Q: What does optB88-vdW give for a (11-20)-oriented NbAuSe2 surface in P6_3/mmc, no. 194 (8.5 Å thick film)?
A: The calculated Eg is 0.00 eV.

Q: What does DFT (r2SCAN) give for a (100)-oriented LaNi2SnP surface in P4/nmm, no. 129 (6.4 Å thick film)?
A: The calculated Eg is 0.00 eV.

Task: estimate the DFT-PBEsol result for a (11-20)-oriented MnCu3Al6 surface in P3m1, no. 156 (6.1 Å thick film).
Answer: calculated Eg 0.00 eV

Q: What does hybrid DFT (HSE06) give for a (100)-oriented TlNbOF4 surface in C2, no. 5 (13.9 Å thick film)?
A: The calculated Eg is 4.81 eV.

Q: What does hybrid DFT (HSE06) give for a slab model of the (110) surface of TiRh8 (roughly 11 Å in thickness, a {100} face of the cubic parent, outermost rhodium substituted with ruthenium)?
A: The calculated Eg is 0.00 eV.

Q: What does DFT-PBEsol give for a (10-10)-oriented Mo2CoNi2Si4 surface in P-3m1, no. 164 (13.0 Å thick film)?
A: The calculated Eg is 0.00 eV.

In the lab, bulk SnNb2O6 (C2/c) shows an optical gap of 2.3 eV (powder, diffuse reflectance).
Task: estimate the HSE03 result for the (001) surface of SnNb2O6 in C2/c (11.1 Å film).
Answer: calculated Eg 3.04 eV

Task: estimate the hybrid DFT (HSE06) result for V6AlFeN2 in Amm2.
Answer: calculated Eg 0.00 eV

Task: estimate the BLYP result for Ti2PtGe2 in P4/mbm, no. 127.
Answer: calculated Eg 0.00 eV

Q: What does DFT-PBEsol give for the (10-10) surface of Sc3NiAl3Si2 in P-62m (22.7 Å film)?
A: The calculated Eg is 0.00 eV.

Q: What does HISS give for the (100) surface of SrAg2GaS4 in I-42m (10.1 Å film)?
A: The calculated Eg is 0.00 eV.

Q: What does DFT-PBEsol give for a (11-20)-oriented AgCu4Al3 surface in P3m1, no. 156 (4.1 Å thick film)?
A: The calculated Eg is 0.00 eV.

Q: What does WC give for CrMoPt2Pd2 in Pmm2, no. 25?
A: The calculated Eg is 0.00 eV.

Q: What does HSEsol give for Sc5Co in C2/m, no. 12?
A: The calculated Eg is 0.00 eV.

Q: What does hybrid DFT (HSE06) give for a (100)-oriented Cd2ZnTe3 surface in C2, no. 5 (6.7 Å thick film)?
A: The calculated Eg is 2.36 eV.

Q: What does hybrid DFT (HSE06) give for a slab model of the (110) surface of Rb3Bi (~10 Å thick) (remark: doubtful)?
A: The calculated Eg is 0.22 eV.

Q: What does DFT-PBEsol give for a slab model of the (110) surface of Sr4Mg3 (approximately 9 Å thick, with Al on the outermost Mg sites)?
A: The calculated Eg is 0.00 eV.

Q: What does HISS give for a (11-20)-oriented ordered Mg0.25Cd0.5Zn0.25S surface in R3m, no. 160 (10.0 Å thick film)?
A: The calculated Eg is 3.53 eV.

Q: What does HISS give for a (100) film of MgLaIrGe2 (about 12 Å thick)?
A: The calculated Eg is 0.00 eV.

Q: What does DFT (r2SCAN) give for a (100)-oriented AuCuZn2 surface in Pmmn, no. 59 (8.8 Å thick film)?
A: The calculated Eg is 0.00 eV.

Task: estimate the hybrid DFT (HSE06) result for AuAsO4 in I-4, no. 82.
Answer: calculated Eg 3.81 eV

Q: What does HSE12+SOC give for a (110)-oriented LaAgInGa surface in F-43m, no. 216 (7.5 Å thick film)?
A: The calculated Eg is 0.00 eV.

In experiments on TaSi0.5Ge1.5 (alloy), the band gap is 0 eV (metallic, no gap).
Task: estimate the hybrid DFT (HSE06) result for ordered TaSi0.5Ge1.5 in Amm2, no. 38.
Answer: calculated Eg 0.00 eV

Q: What does DFT-PBEsol give for a (11-20)-oriented NiB4 surface in R-3m, no. 166 (8.7 Å thick film)?
A: The calculated Eg is 0.00 eV.

Q: What does hybrid DFT (HSE06) give for a (100)-oriented Cu2SiSSe2 surface in Cmc2_1, no. 36 (5.7 Å thick film)?
A: The calculated Eg is 2.43 eV.

Task: estimate the hybrid DFT (HSE06) result for a (11-20)-oriented ordered Ga0.5Al0.5P0.5As0.5 surface in P3m1, no. 156 (5.9 Å thick film).
Answer: calculated Eg 1.61 eV

Task: estimate the DFT-PBEsol result for RbKMgH4 in I4mm, no. 107.
Answer: calculated Eg 3.22 eV

Q: What does DFT (r2SCAN) give for a (101)-oriented Zr5RuFe4 surface in P4/mmm, no. 123 (6.2 Å thick film)?
A: The calculated Eg is 0.00 eV.

Task: estimate the DFT-PBEsol result for a (110)-oriented MgTiCuIn surface in P4mm, no. 99 (6.4 Å thick film).
Answer: calculated Eg 0.00 eV

Task: estimate the HISS+SOC result for Cs2SrSn2S4 in C2/m.
Answer: calculated Eg 1.55 eV

Q: What does HSE03 give for Ti2TaSi4Ge2 in C2, no. 5?
A: The calculated Eg is 0.00 eV.

Measurements on bulk CuGaTe2 (chalcopyrite, I-42d) find a band gap of 1.24 eV (direct).
Task: estimate the DFT (r2SCAN) result for a (11-20)-oriented CuGaTe2 surface in P3m1, no. 156 (8.5 Å thick film).
Answer: calculated Eg 0.74 eV